DFT results

HSE06+D3(BJ) predicts that W_Hf near the interface of monolayer WSe2 capped with amorphous HfO2 (distance to interface 1 = 1.8 Å, in a-HfO2, O coordination number 5) (remark: one site in one model; includes a wider rearrangement of the stack; this method missed its lab check; includes rebonding) has a vertical charge transition level (+2 → +1, at the charge-+2 geometry) above the valence band edge of monolayer WSe2 of 1.69 eV, a structural relaxation energy after vertical charging, q = +2 to q = +1 of 1.21 eV, a vertical charge transition level (+1 → +2, at the charge-+1 geometry) above the valence band edge of monolayer WSe2 of -0.49 eV, a structural relaxation energy after vertical charging, q = +1 to q = +2 of 0.97 eV and a mass-weighted displacement ΔQ between charge states +2 and +1 of 3.2 amu^½ Å.